{"formula": "Ag3In", "sg": "C2/m", "case": "Cd substituting for In, 1 in 8", "xc": "PBEsol+D3(BJ)", "near-Fermi-level density of states (DOS, window half-width ≈ 0.4 eV) [states/eV per atom]": 0.309}
{"formula": "In₆Sn", "sg": "R3̄", "xc": "DFT (PBEsol)", "remark": "doubtful", "near-Fermi-level density of states (DOS, window half-width ≈ 0.4 eV) [states/eV per atom]": 0.517}
{"formula": "Ba₅As₂", "sg": "P1̄", "case": "v_As (q = 0) center, cell size N_atoms = 28", "xc": "r2SCAN meta-GGA", "near-Fermi-level density of states (DOS, window half-width ≈ 0.4 eV) [states/eV per atom]": 0.930}
{"formula": "Mn₃FeB₄", "sg": "Pm", "xc": "DFT (PBEsol)", "near-Fermi-level density of states (DOS, window half-width ≈ 0.4 eV) [states/eV per atom]": 0.553, "spin polarization near the Fermi level [%]": -10.48, "highest spin magnetic moment among all atomic sites [Bohr magnetons]": 1.801}